Computed values

Q: What does rev-vdW-DF2 with HSE06 band edges give for Ti on Ge's site in α-GeTe (space group R3m) (with the pure elements as reservoirs) (remark: not checked against measurements)?
A: The midgap formation energy is -0.28 eV and the defect charge state q (E_F at midgap) is 2 e.

Q: What does r²SCAN give for Si3Ge (P-4m2) with B on 2.08% of the Si sites (7.5×10²⁰ cm⁻³) (ordered alloy, periodic array of neutral dopants, site beside 4 Si, at the undoped r2SCAN lattice, site symmetry -42m, no spin-orbit coupling) (remark: the same calculation in HSE06 missed its lab check; another form is close in energy, and other methods may prefer it)?
A: The optical mass for E ∥ c in the rigid-band model of the undoped crystal at matched hole density is 0.343 m0 and the optical (conductivity) effective mass of holes normal to the c axis (undoped host, RBA, same carrier density) is 0.344 m0.

Task: estimate the transition-state theory on rev-vdW-DF2//r2SCAN+rVV10 result for the reaction [C4H9S]* + MoO2Cl2 → Cl* + [C4H9S]MoO2Cl* at a full inhibitor layer of butanethiol (bound by BuSH → C4H9S* + ½ H2; 5.7 per nm²) on bare (0001) face of ruthenium (1.57 nm² cell, gas at 10 Pa) (remark: not checked against measurements; from a constrained structure, not a true saddle; the separated products may be too high; the top may be a constrained point on the way into the layer; with estimated vibrations).
Answer: log10 of the net turnover frequency in s⁻¹ at 250 °C, neglecting competing reactions -23.4, log10 of the net turnover frequency in s⁻¹ at 400 °C, neglecting competing reactions -18.3 and log10 of the net turnover frequency in s⁻¹ at 550 °C, neglecting competing reactions -15.0

Q: What does ωB97X-D3(BJ) give for gaseous i-Si4H10⁻ (doublet, anion of: isotetrasilane)?
A: The Si–H interatomic distance (central atom to ligand) is 1.509 Å, the shortest Si-Si distance (center to ligand) is 2.326 Å, the longest Si-Si distance (center to ligand) is 2.433 Å, the smallest H-Si-Si angle (at the central atom) is 99 degrees, the largest H-Si-Si angle (at the central atom) is 104 degrees and the smallest Si-Si-Si angle (at the central atom) is 96 degrees.

Q: What does ωB97M-V//PBE0-D3(BJ) give for the gas-phase reaction SiBrI3 → SiBrI + I2 (remark: not checked against measurements)?
A: The Δ_rH(298 K) is 269.6 kJ mol⁻¹.

Task: estimate the HSE06 on r2SCAN geometries result for an O atom (bonded to 4 In; 3.72 Å from the defect) at an O vacancy (charge 0; the missing O was bonded to 3 In; nearest metals In at 1.9 Å, In at 2.5 Å, In at 2.5 Å, In at 3.1 Å and In at 3.3 Å) in amorphous oxide of In and Zn in the atomic ratio 5:1 (remark: such values missed their lab check; a learned potential made the glass; it may ionize in a larger cell).
Answer: ¹⁷O NMR quadrupolar coupling parameter C_Q 2.22 MHz

Task: estimate the LAK result for an oxygen vacancy in a TiN(111)/m-HfO₂(001)/TiN(111) electrode stack (4.7 Å from the electrode's outer plane at interface 2, in the monoclinic HfO2, at a site bonded to 3 Hf, 6.3×10¹³ per cm²) (remark: one site in one model).
Answer: charge state adopted at the electrode's Fermi energy 0.00 e and ΔN_Bader of the electrode due to the defect (positive for electrons gained) -0.05

Task: estimate the LAK result for B2 AuZn (space group Pm-3m) (remark: not checked against measurements; the lattice has imaginary phonons at 295 K in one or more functionals).
Answer: ballistic conductance per unit area across the (001) plane 0.909 ×10¹⁵ S/m², ballistic conductance per unit area across the (110) plane 0.890 ×10¹⁵ S/m², ballistic conductance per unit area across the (111) plane 0.927 ×10¹⁵ S/m² and mean ballistic G/A, averaged over all planes 0.903 ×10¹⁵ S/m²

Task: estimate the LAK on r2SCAN geometries result for an O atom (bonded to 2 In and 1 Ga; 3.08 Å from the defect) at interstitial H (charge +1; as a hydroxyl; nearest metals Zn at 2.5 Å, In at 2.6 Å, Ga at 3.0 Å, In at 3.0 Å and In at 3.2 Å) in non-crystalline InGaZnO₄ (remark: such values missed their lab check; a learned potential made the glass; includes a lasting rearrangement of the glass).
Answer: ¹⁷O NMR quadrupolar coupling parameter C_Q 4.20 MHz

Task: estimate the transition-state theory on rev-vdW-DF2//r2SCAN+rVV10 result for the reaction Mo(NtBu)2(NMe2)2 → Mo(NtBu)2(NMe2)* + NMe2* (Mo(NtBu)2(NMe2)2 = bis(tert-butylimido)bis(dimethylamido)molybdenum) on a-MoO₃ with 4.1 OH/nm² (Mo native oxide model) (1.46 nm² cell, gas at 10 Pa) (remark: this method missed its lab check on sticking probabilities; an electron probably moves on adsorption; from a constrained structure, not a true saddle; one patch of a glass that a learned potential made; the adsorbed molecule is an ion; with estimated vibrations).
Answer: log10 of the forward rate constant from the adsorbed state (s⁻¹) at 250 °C 3.2

Task: estimate the GGA-PBEsol result for a Siᵢ center in tetragonal W₅Si₃ (space group I4/mcm, #140) (remark: the same calculation in r2SCAN missed its lab check on diffusion in compounds).
Answer: basal-plane migration energy 1.36 eV, activation energy for diffusion in the basal plane (formation + migration), stoichiometric crystal at 300 °C 6.58 eV, migration energy along the c axis 0.07 eV and activation energy for diffusion along c (formation + migration), stoichiometric crystal at 300 °C 5.29 eV

Task: estimate the BEEF-vdW on rescaled rev-vdW-DF2 geometries result for F diffusion into the Al/Ir-terminated IrAl(110) surface (2.0 F atoms/nm², from its most stable site up to 2.15 Å deep to that 2.15 to 4.3 Å deep) (remark: not checked against measurements; a whole plane shifted sideways, so it may depend on the slab's size).
Answer: overall activation barrier E_a (not ZPE-corrected) 0.81 eV

Q: What does RPBE + harmonic transition-state theory on rescaled r2SCAN geometries and vibrations give for nitrogen diffusing interstitially in cubic Al₃Sc (space group Pm3̄m, #221) (under 1 bar each of NH3 and H2, as if the solution stayed dilute and no compound formed) (remark: not checked against measurements)?
A: The base-10 logarithm of the permeability in atoms per meter per second at 100 °C is 5.9.

Q: What does CCSD(T) with measured sublimation enthalpies give for the reaction MoO2(acac)2(g) + 1/6 O3(g) → Mo(s) + 7/2 CH3CHO(g) + 3 CO(g) (acac: acetylacetonate)?
A: The enthalpy of reaction at 298 K is 2.75 eV.

Q: What does r²SCAN give for a free-standing 0.56 nm thick (111) film of PtAl (space group P213) (8 atomic layers, unlike faces with the top one Pt-terminated and cut 0.87 Å above the next Al layer, 300 K, current along [10-1], by projection on atomic spheres)?
A: The layer-resolved ballistic conductance fraction (layer 7 from the top, Pt plane) is 37.6 % and the layer-resolved ballistic conductance fraction (layer 8 from the top, Al plane) is 3.0 %.

Task: estimate the HSE06 on r2SCAN+rVV10 geometries result for Zr_Al at the 180° domain wall parallel to (112̄0) in hexagonal wurtzite AlN (the armchair inversion boundary, charge +1, one defect per 107 Å² of wall, wall moving held flat) (remark: not checked against measurements).
Answer: E_b of the pristine domain wall (same wall area) 2.017 eV